Simulation summary

Crystal	Case	Theory	Remark	Result
gaseous Ta(NtBu)Cl	name: (tert-butylimido)chlorotantalum	r²SCAN-D4//ωB97X-D3(BJ)	-	Eel(S = 1) − Eel(S = 0) 0.04 eV
MeCpH adsorbed on α-cristobalite SiO2(101) with 4.9 single silanols per nm²	coverage 0.61 per nm², intact	rev-vdW-DF2//r²SCAN+rVV10	the same calculation in r2SCAN+rVV10 missed its lab check	adsorption energy, negative when adsorption is favourable -0.59 eV
ZnEt2 adsorbed on fluorinated bixbyite In2O3(111), with 3.4 bridging F per nm²	molecularly adsorbed at 0.56 per nm²	r²SCAN+rVV10	at best metastable, as a reacted form is lower in r2SCAN+rVV10; a bond of the surface opens	adsorbate charge state from Bader charge analysis (net charge, electron gain negative) 0.19 e; ΔE_vac on adsorption -0.35 eV
tetragonal barium metatitanate	substitutional As impurity at the O site, site 1b, first coordination shell 2 × Ti, average site–Ti distance 2.05 Å	r²SCAN	the perfect host is probably unstable at 0 K; the spin is unsure	N_unpaired (q = +5) 0.0; N_unpaired (q = +3) 0.0; N_unpaired (q = 0) 1; N_unpaired (q = -1) 0.0; on-site magnetic moment of As in the 0 charge state, integrated over the PAW sphere 0.38 μ_B